Calculated properties

a single Ge adatom on Cu(110) | transition-state theory on r²SCAN+rVV10 (remark: this method missed its lab check on barriers) | rate per path of hopping in the easiest direction (25 °C) 1.3e+07 s⁻¹ | rate per path of hopping in the easiest direction (100 °C) 1.5e+08 s⁻¹ | rate per path of hopping in the easiest direction (250 °C) 2.4e+09 s⁻¹ | rate per path of hopping in the easiest direction (400 °C) 1.1e+10 s⁻¹
F single adatom on wurtzite-structure ZnO (10-10), no adsorbates | transition-state theory on HSE06//r²SCAN+rVV10 with r²SCAN+rVV10's prefactor (remark: the same calculation in r2SCAN+rVV10 missed its lab check on barriers; the program warned about an electronic state) | rate per path of hopping in the easiest direction (25 °C) 2e+06 s⁻¹ | rate per path of hopping in the easiest direction (100 °C) 4.3e+07 s⁻¹ | rate per path of hopping in the easiest direction (250 °C) 1.4e+09 s⁻¹ | rate per path of hopping in the easiest direction (400 °C) 9.9e+09 s⁻¹
a single Co adatom on Co(0001) with a quarter monolayer of O | transition-state theory on r²SCAN+rVV10 (remark: not checked against measurements; the added element's arrangement is assumed; the prefactor is assumed, and may be tenfold off) | rate per path of hopping in the easiest direction (25 °C) 15 s⁻¹ | rate per path of hopping in the easiest direction (100 °C) 4000 s⁻¹ | rate per path of hopping in the easiest direction (250 °C) 2.6e+06 s⁻¹ | rate per path of hopping in the easiest direction (400 °C) 9.9e+07 s⁻¹
adsorbed Ag monomer on Ta(110) stretched biaxially by 1.5% | transition-state theory on r²SCAN+rVV10 (remark: not checked against measurements) | rate per path of hopping in the easiest direction (25 °C) 1.2e+07 s⁻¹ | rate per path of hopping in the easiest direction (100 °C) 1.1e+08 s⁻¹ | rate per path of hopping in the easiest direction (250 °C) 1.5e+09 s⁻¹ | rate per path of hopping in the easiest direction (400 °C) 6.5e+09 s⁻¹
a single Cu adatom on bare anatase TiO2(101) | transition-state theory on r²SCAN+rVV10 (remark: this method missed its lab check on barriers) | rate per path of hopping in the easiest direction (25 °C) 1e-07 s⁻¹ | rate per path of hopping in the easiest direction (100 °C) 0.00079 s⁻¹ | rate per path of hopping in the easiest direction (250 °C) 21 s⁻¹ | rate per path of hopping in the easiest direction (400 °C) 6100 s⁻¹
one Cl adatom on bare α-quartz SiO$_{2}$(0001) with a siloxane-closed (Si–O–Si) termination | transition-state theory on PBEsol (remark: the same calculation in r2SCAN+rVV10 missed its lab check on barriers; the prefactor is assumed, and may be tenfold off) | rate per path of hopping in the easiest direction (25 °C) 6e+10 s⁻¹ | rate per path of hopping in the easiest direction (100 °C) 1.9e+11 s⁻¹
Ti adatom on monolayer WSe$_{2}$, biaxial tensile strain ε = 1.5%, single-adatom limit | transition-state theory on r²SCAN+rVV10 (remark: this method missed its lab check on barriers) | rate per path of hopping in the easiest direction (25 °C) 2.3e+07 s⁻¹ | rate per path of hopping in the easiest direction (100 °C) 3.5e+08 s⁻¹ | rate per path of hopping in the easiest direction (250 °C) 7.7e+09 s⁻¹ | rate per path of hopping in the easiest direction (400 °C) 4.3e+10 s⁻¹
indium adatom on gold (111) | transition-state theory on PBEsol with r²SCAN+rVV10's prefactor (remark: the same calculation in r2SCAN+rVV10 missed its lab check on barriers; only a scale, as the barrier is under 3 kT) | rate per path of hopping in the easiest direction (25 °C) 7.5e+10 s⁻¹ | rate per path of hopping in the easiest direction (100 °C) 1.3e+11 s⁻¹ | rate per path of hopping in the easiest direction (250 °C) 2.3e+11 s⁻¹ | rate per path of hopping in the easiest direction (400 °C) 3.3e+11 s⁻¹
Zr_1 on monolayer MoTe$_{2}$ | transition-state theory on rev-vdW-DF2 with r²SCAN+rVV10's prefactor (remark: the same calculation in r2SCAN+rVV10 missed its lab check on barriers; a closer site of lower spin may have been missed) | rate per path of hopping in the easiest direction (25 °C) 72000 s⁻¹ | rate per path of hopping in the easiest direction (100 °C) 2.8e+06 s⁻¹ | rate per path of hopping in the easiest direction (250 °C) 1.8e+08 s⁻¹ | rate per path of hopping in the easiest direction (400 °C) 1.9e+09 s⁻¹
a single Re adatom on Ag(111) | transition-state theory on RPBE with r²SCAN+rVV10's prefactor (remark: the same calculation in r2SCAN+rVV10 missed its lab check on barriers; only a scale, as the barrier is under 3 kT) | rate per path of hopping in the easiest direction (25 °C) 1.7e+11 s⁻¹ | rate per path of hopping in the easiest direction (100 °C) 2.5e+11 s⁻¹ | rate per path of hopping in the easiest direction (250 °C) 3.8e+11 s⁻¹ | rate per path of hopping in the easiest direction (400 °C) 4.8e+11 s⁻¹
single adsorbed Al atom on Al(111) surface-alloyed with Cu to 25% of the top layer | transition-state theory on PBEsol with r²SCAN+rVV10's prefactor (remark: not checked against measurements; the added element's arrangement is assumed) | rate per path of hopping in the easiest direction (25 °C) 0.13 s⁻¹ | rate per path of hopping in the easiest direction (100 °C) 74 s⁻¹ | rate per path of hopping in the easiest direction (250 °C) 100000 s⁻¹ | rate per path of hopping in the easiest direction (400 °C) 5.8e+06 s⁻¹
a single As adatom on bare GaAs(110) | transition-state theory on rev-vdW-DF2 with r²SCAN+rVV10's prefactor (remark: the same calculation in r2SCAN+rVV10 missed its lab check on barriers; a lower route may have been missed) | rate per path of hopping in the easiest direction (25 °C) 0.0010 s⁻¹ | rate per path of hopping in the easiest direction (100 °C) 1.5 s⁻¹ | rate per path of hopping in the easiest direction (250 °C) 5800 s⁻¹ | rate per path of hopping in the easiest direction (400 °C) 580000 s⁻¹
oxygen adatom on hafnium (0001) | transition-state theory on r²SCAN+rVV10 with PBEsol's prefactor (remark: this method missed its lab check on barriers; the slab's magnetism may be an artefact) | rate per path of hopping in the easiest direction (25 °C) 0.0022 s⁻¹ | rate per path of hopping in the easiest direction (100 °C) 2.9 s⁻¹ | rate per path of hopping in the easiest direction (250 °C) 11000 s⁻¹ | rate per path of hopping in the easiest direction (400 °C) 1.1e+06 s⁻¹
magnesium adatom on iridium (111) | transition-state theory on RPBE with r²SCAN+rVV10's prefactor (remark: the same calculation in r2SCAN+rVV10 missed its lab check on barriers; only a scale, as the barrier is under 3 kT) | rate per path of hopping in the easiest direction (250 °C) 2.7e+11 s⁻¹ | rate per path of hopping in the easiest direction (400 °C) 4.6e+11 s⁻¹
sulfur adatom on niobium (110) | transition-state theory on r²SCAN+rVV10 (remark: this method missed its lab check on barriers) | rate per path of hopping in the easiest direction (25 °C) 94 s⁻¹ | rate per path of hopping in the easiest direction (100 °C) 12000 s⁻¹ | rate per path of hopping in the easiest direction (250 °C) 3.1e+06 s⁻¹ | rate per path of hopping in the easiest direction (400 °C) 6.7e+07 s⁻¹
a single Na adatom on Mo(100) | transition-state theory on PBEsol (remark: the same calculation in r2SCAN+rVV10 missed its lab check on barriers; only a scale, as the barrier is under 3 kT) | rate per path of hopping in the easiest direction (250 °C) 1.4e+11 s⁻¹ | rate per path of hopping in the easiest direction (400 °C) 2.4e+11 s⁻¹
osmium adatom on tungsten (110) | transition-state theory on RPBE with r²SCAN+rVV10's prefactor (remark: the same calculation in r2SCAN+rVV10 missed its lab check on barriers) | rate per path of hopping in the easiest direction (25 °C) 5.4e-05 s⁻¹ | rate per path of hopping in the easiest direction (100 °C) 0.11 s⁻¹ | rate per path of hopping in the easiest direction (250 °C) 590 s⁻¹ | rate per path of hopping in the easiest direction (400 °C) 71000 s⁻¹
a single Ga adatom on Si(111), with one H on each top Si atom | transition-state theory on HSE06//r²SCAN+rVV10 with r²SCAN+rVV10's prefactor (remark: the same calculation in r2SCAN+rVV10 missed its lab check on barriers; the program warned about an electronic state; only a scale, as the barrier is under 3 kT) | rate per path of hopping in the easiest direction (25 °C) 1e+11 s⁻¹ | rate per path of hopping in the easiest direction (100 °C) 1.8e+11 s⁻¹ | rate per path of hopping in the easiest direction (250 °C) 3.4e+11 s⁻¹ | rate per path of hopping in the easiest direction (400 °C) 4.8e+11 s⁻¹
single Al adatom on monolayer h-BN under 1.5% of biaxial tension | transition-state theory on PBEsol with r²SCAN+rVV10's prefactor (remark: the same calculation in r2SCAN+rVV10 missed its lab check on barriers; only a scale, as the barrier is under 3 kT) | rate per path of hopping in the easiest direction (25 °C) 1.9e+11 s⁻¹ | rate per path of hopping in the easiest direction (100 °C) 3.3e+11 s⁻¹ | rate per path of hopping in the easiest direction (250 °C) 6e+11 s⁻¹ | rate per path of hopping in the easiest direction (400 °C) 8.5e+11 s⁻¹
tin adatom on zirconium (0001) | transition-state theory on RPBE with PBEsol's prefactor (remark: the same calculation in r2SCAN+rVV10 missed its lab check on barriers; the program warned about an electronic state; the slab's magnetism may be an artefact; only a scale, as the barrier is under 3 kT) | rate per path of hopping in the easiest direction (250 °C) 1.6e+11 s⁻¹ | rate per path of hopping in the easiest direction (400 °C) 2.6e+11 s⁻¹
adsorbed V monomer on Ru(0001) with a complete H adlayer occupying the threefold fcc sites | transition-state theory on rev-vdW-DF2 with r²SCAN+rVV10's prefactor (remark: the same calculation in r2SCAN+rVV10 missed its lab check on barriers) | rate per path of hopping in the easiest direction (25 °C) 0.44 s⁻¹ | rate per path of hopping in the easiest direction (100 °C) 200 s⁻¹ | rate per path of hopping in the easiest direction (250 °C) 210000 s⁻¹ | rate per path of hopping in the easiest direction (400 °C) 9.9e+06 s⁻¹
single Nb atom adsorbed on monolayer 1T-ZrS$_{2}$ | transition-state theory on HSE06//r²SCAN+rVV10 with r²SCAN+rVV10's prefactor (remark: the same calculation in r2SCAN+rVV10 missed its lab check on barriers; the program warned about an electronic state; may depend on the cell and k-mesh) | rate per path of hopping in the easiest direction (25 °C) 2.3e-12 s⁻¹ | rate per path of hopping in the easiest direction (100 °C) 1.9e-07 s⁻¹ | rate per path of hopping in the easiest direction (250 °C) 0.074 s⁻¹ | rate per path of hopping in the easiest direction (400 °C) 94 s⁻¹
isolated Na adatom on the clean (010) surface of NiSi (space group Pnma, shortest axis b) | transition-state theory on rev-vdW-DF2 with r²SCAN+rVV10's prefactor (remark: the same calculation in r2SCAN+rVV10 missed its lab check on barriers; the thin slab distorts; the surface is metastable, as it has a lower form) | rate per path of hopping in the easiest direction (25 °C) 1.4e+09 s⁻¹ | rate per path of hopping in the easiest direction (100 °C) 6.1e+09 s⁻¹ | rate per path of hopping in the easiest direction (250 °C) 3.3e+10 s⁻¹ | rate per path of hopping in the easiest direction (400 °C) 8.5e+10 s⁻¹
Mn adatom on monolayer MoS$_{2}$, biaxial tensile strain ε = 3%, single-adatom limit | transition-state theory on PBEsol with r²SCAN+rVV10's prefactor (remark: the same calculation in r2SCAN+rVV10 missed its lab check on barriers; functionals disagree on its spin) | rate per path of hopping in the easiest direction (25 °C) 1.1 s⁻¹ | rate per path of hopping in the easiest direction (100 °C) 340 s⁻¹ | rate per path of hopping in the easiest direction (250 °C) 240000 s⁻¹ | rate per path of hopping in the easiest direction (400 °C) 9.1e+06 s⁻¹